Q: What does PBE give for Al8PAs6Sb (space group Pmm2)?
A: The conduction-band effective mass is 0.23 m_0.

Task: estimate the PBEsol result for AlBi2ScO6 (space group No. 146).
Answer: conduction-band effective mass 0.56 m_0

Task: estimate the r2SCAN result for cubic TiPbO3 (remark: doubtful).
Answer: conduction-band effective mass 0.71 m_0

Q: What does PBEsol give for AlGa6As7 (space group No. 160) (-1.5% uniaxial deformation along [1-100])?
A: The conduction-band effective mass is 0.04 m_0.

Q: What does r2SCAN+D3(BJ) give for MoWSe2Te2 (space group No. 187) ((0001) biaxial strain, ε = -0.75%)?
A: The conduction-band effective mass is 0.66 m_0.

Task: estimate the GLLB-SC result for orthorhombic MgGeN2 (space group Pna21) (+1% uniaxial strain along [010]).
Answer: conduction-band effective mass 0.28 m_0

Q: What does GFN1-xTB (tight binding) give for MoW3S8 (space group No. 44) (biaxially strained by +2% in the (010) plane, cell otherwise fixed)?
A: The conduction-band effective mass is 0.70 m_0.

Q: What does r2SCAN give for PbSi9 (space group I-4)?
A: The conduction-band effective mass is 0.26 m_0.

Task: estimate the LDA result for Zn5SSe3Te (space group No. 44).
Answer: conduction-band effective mass 0.09 m_0

Task: estimate the PBE result for ScLuAl2O6 (space group I-42m).
Answer: conduction-band effective mass 1.33 m_0

Q: What does r2SCAN+D3(BJ) give for CaPb2I6 (space group No. 156) ((0001) biaxial strain, ε = +1.5%)?
A: The conduction-band effective mass is 0.38 m_0.

Task: estimate the PW91 result for Zn3MgO4 (space group No. 8) ((001) biaxial strain, ε = +1.5%).
Answer: conduction-band effective mass 0.20 m_0

Q: What does r2SCAN give for a sheet of GaIn3Se3S (+1.2% in-plane biaxial strain)?
A: The conduction-band effective mass is 0.20 m_0.

Q: What does PBEsol give for AlGa3O6 (space group No. 8) (-2% uniaxial deformation along [010])?
A: The conduction-band effective mass is 0.28 m_0.

Task: estimate the LDA result for a sheet of ZnSnSe2.
Answer: conduction-band effective mass 0.27 m_0

Task: estimate the PBEsol result for MgCd3SSe3 (space group R3m).
Answer: conduction-band effective mass 0.10 m_0

Task: estimate the r2SCAN result for VLi3O4 (space group No. 31) (remark: doubtful).
Answer: conduction-band effective mass 7.78 m_0

Task: estimate the PBEsol+U result for SnTiPb2O6 (space group No. 38) (applied [001]–[010] shear of +6.75%).
Answer: conduction-band effective mass 0.43 m_0

Task: estimate the r2SCAN+D3(BJ) result for InSbSe3 (space group No. 160) ((0001) biaxial strain, ε = -1.5%) (remark: doubtful).
Answer: conduction-band effective mass 0.17 m_0

Q: What does r2SCAN+D3(BJ) give for moschelite (HgI) (space group I4/mmm)?
A: The conduction-band effective mass is 0.21 m_0.

Q: What does r2SCAN+D3(BJ) give for Ga4As3P (space group Cm) (-3% biaxial strain in the (001) plane, other dimensions held)?
A: The conduction-band effective mass is 0.16 m_0.
In experiments on GaP0.25As0.75 (alloy, F-43m), the electron mass is 0.15 m_e (5.7e+18 carriers per cm³, 300 K, n-type, reflectivity and Faraday rotation).

Q: What does PBEsol give for AlGa2InS6 (space group No. 146)?
A: The conduction-band effective mass is 0.11 m_0.

Task: estimate the PBEsol result for ScInN2 (space group No. 8).
Answer: conduction-band effective mass 0.31 m_0

Task: estimate the r2SCAN result for Ti2LuCsO6 (space group No. 38) (pressure: 3 GPa).
Answer: conduction-band effective mass 1.64 m_0